1. ThMn12-type LaFe12: SOGGA density of states within about 0.4 eV of the Fermi level 1.105 states/eV per atom, spin polarisation near the Fermi level -20.46 %, largest spin moment on one atom 2.563 μB
2. HfIrSi (space group Pnma): WC density of states within about 0.4 eV of the Fermi level 0.510 states/eV per atom
3. Ge2Si11C (space group Imm2), on the lattice of Sn2Si11C: LDA density of states within about 0.4 eV of the Fermi level 0.065 states/eV per atom
4. Ru3PtNi2 (space group Pmma): rev-vdW-DF2+SOC density of states within about 0.4 eV of the Fermi level 1.434 states/eV per atom
5. Ti5MoFe6 (space group Immm), +1.2% strain applied along the [100] axis: PBEsol density of states within about 0.4 eV of the Fermi level 0.854 states/eV per atom, spin polarisation near the Fermi level 31.46 %, largest spin moment on one atom 0.547 μB, energy relative to the unstrained cell 0.964 meV/atom, uniaxial stress, positive in tension 2.447 GPa
6. Ba6Zn2CdIn3 (space group Immm): mBEEF density of states within about 0.4 eV of the Fermi level 0.756 states/eV per atom
7. TaW3Mo4Ru4Pt4 (space group Immm), biaxial ε∥ = -1.5%, (001) plane: PBEsol density of states within about 0.4 eV of the Fermi level 0.649 states/eV per atom, mean in-plane stress, positive in tension -8.073 GPa
8. Ag2SnGeSi2P6 (space group P1), P1 order with 43% unlike pairs: r²SCAN-L density of states within about 0.4 eV of the Fermi level 0.105 states/eV per atom